Simulation summary

Calculations on a neutral Sr antisite on the Pb site (Sr(Pb)) in Pb₂SrTe₃ [P-3m1, no. 164] (24-atom cell) with hybrid DFT (HSE06) yield a mean outward shift of the defect site's first shell of neighbours of 0.031 Å and a largest shift of a host atom of 0.032 Å.

With DFT (r2SCAN), we obtain for a neutral vacant Pt site (Va(Pt)) (site 1 of 3) in Ag₃Pt₅ [Cm, no. 8] (32-atom cell) a mean outward shift of the defect site's first shell of neighbours of -0.045 Å and a largest shift of a host atom of 0.379 Å.